With r²SCAN+rVV10 shifted to the HSE06 gap, we obtain for NaSr2AcS4 (P2/m) a zero-frequency electronic refractive index of 2.12, an electronic part of the relative permittivity (ε_el) of 4.51, a RI at 589 nm of 2.21, a long-wavelength Δn of 0.046, a birefringence Δn at 589 nm of 0.053 and an Abbe number V_d of 16. Calculations on HgAsP (R3m) with r²SCAN+rVV10 shifted to the HSE06 gap yield a zero-frequency electronic refractive index of 3.69, an electronic part of the relative permittivity (ε_el) of 13.6, a RI at 589 nm of 4.64, a long-wavelength Δn of 0.411, a birefringence Δn at 589 nm of 0.205 and a lowest photon energy with direct absorption coefficient α_dir ≥ 1 μm⁻¹ of 1.57 eV. Calculations on LuSc3(BO3)4 (P-1) with r²SCAN shifted to the HSE06 gap yield a zero-frequency electronic refractive index of 1.81, an electronic part of the relative permittivity (ε_el) of 3.26, a RI at 589 nm of 1.83, a long-wavelength Δn of 0.065, a birefringence Δn at 589 nm of 0.067 and an Abbe number V_d of 56. With r²SCAN+U shifted to the HSE06 gap, we obtain for FeOF (Pnma) a zero-frequency electronic refractive index of 1.90, an electronic part of the relative permittivity (ε_el) of 3.63, a RI at 589 nm of 1.98, a long-wavelength Δn of 0.162, a birefringence Δn at 589 nm of 0.188 and an Abbe number V_d of 17. Calculations on C16H16Cl2O2Sn (Cc) with r²SCAN+rVV10 shifted to the HSE06 gap yield a zero-frequency electronic refractive index of 1.73, an electronic part of the relative permittivity (ε_el) of 2.98, a RI at 589 nm of 1.76, a long-wavelength Δn of 0.040, a birefringence Δn at 589 nm of 0.046 and an Abbe number V_d of 30. Calculations on C7H8CuIN2O (P-1) with r²SCAN+rVV10 shifted to the HSE06 gap yield a zero-frequency electronic refractive index of 1.93, an electronic part of the relative permittivity (ε_el) of 3.72, a RI at 589 nm of 2.02, a long-wavelength Δn of 0.311, a birefringence Δn at 589 nm of 0.367 and an Abbe number V_d of 9.3. Calculations on RbPt2S3 (P-3m1) with r²SCAN+rVV10 shifted to the HSE06 gap yield a zero-frequency electronic refractive index of 2.70, an electronic part of the relative permittivity (ε_el) of 7.29, a RI at 589 nm of 3.11, a long-wavelength Δn of 0.592, a birefringence Δn at 589 nm of 0.891 and a lowest photon energy with direct absorption coefficient α_dir ≥ 1 μm⁻¹ of 2.32 eV. Calculations on AgCuF3 (P-1) with r²SCAN shifted to the HSE06 gap yield a zero-frequency electronic refractive index of 1.78, an electronic part of the relative permittivity (ε_el) of 3.18, a RI at 589 nm of 1.85, a long-wavelength Δn of 0.048, a birefringence Δn at 589 nm of 0.077 and an Abbe number V_d of 14. Calculations on Sr2AlWO6 (I4/mmm) with r²SCAN+U shifted to the HSE06 gap yield a zero-frequency electronic refractive index of 2.12, an electronic part of the relative permittivity (ε_el) of 4.51, a RI at 589 nm of 2.21, a long-wavelength Δn of 0.066, a birefringence Δn at 589 nm of 0.039 and a lowest photon energy with direct absorption coefficient α_dir ≥ 1 μm⁻¹ of 2.84 eV. With r²SCAN+rVV10 shifted to the HSE06 gap, we obtain for C11H16O8 (P21) a zero-frequency electronic refractive index of 1.61, an electronic part of the relative permittivity (ε_el) of 2.59, a RI at 589 nm of 1.63, a long-wavelength Δn of 0.139, a birefringence Δn at 589 nm of 0.153 and an Abbe number V_d of 52. Calculations on KEuCr2O8 (C2/m) with r²SCAN shifted to the HSE06 gap yield a zero-frequency electronic refractive index of 1.84, an electronic part of the relative permittivity (ε_el) of 3.37, a RI at 589 nm of 1.89, a long-wavelength Δn of 0.030, a birefringence Δn at 589 nm of 0.022 and an Abbe number V_d of 21. Calculations on C14H10N4 (P21/c) with r²SCAN+rVV10 shifted to the HSE06 gap yield a zero-frequency electronic refractive index of 1.75, an electronic part of the relative permittivity (ε_el) of 3.07, a RI at 589 nm of 1.79, a long-wavelength Δn of 0.130, a birefringence Δn at 589 nm of 0.145 and an Abbe number V_d of 32.